| Compound | Case | Theory | Remark | Electronic dielectric constant along a | Optical dielectric constant along the b axis | High-frequency dielectric constant along c |
|---|---|---|---|---|---|---|
| perovskite-phase BaTiO<sub>3</sub> | monoclinic Cm film, (001) epitaxy, isotropic in-plane strain -1%, pseudocubic b ≥ a | DFT-PBEsol | the same calculation in PBEsol on the r2SCAN+rVV10 structure missed its lab check; functionals give different space groups | 6.24 | 6.24 | 5.71 |
| rock-salt-structured MgO with Mg-site Be substitution (2 in 16 f.u.) | single quasirandom P1 structure, (111) thin film at a biaxial misfit strain of +1%, pseudocubic lattice parameters a ≤ b ≤ c | DFT-PBEsol | the same calculation in PBEsol on the r2SCAN+rVV10 structure missed its lab check | 3.21 | 3.21 | 3.23 |
| rutile TiO2 with 1 Ga for Ti and 1 Sb for Ti in 8 formula units | lowest arrangement found, stress-free, space group Imm2, the ideal rutile cell's axes a ≤ b | DFT-PBEsol | the same calculation in PBEsol on the r2SCAN+rVV10 structure missed its lab check | 6.31 | 6.31 | 7.41 |
| a (100) superlattice of rutile TiO2 and GeO2 | 1 and 1 cation planes in turn, stress-free, space group Cmmm, the ideal rutile cell's axes | DFT (LDA) | the same calculation in PBEsol on the r2SCAN+rVV10 structure missed its lab check | 5.48 | 5.48 | 6.74 |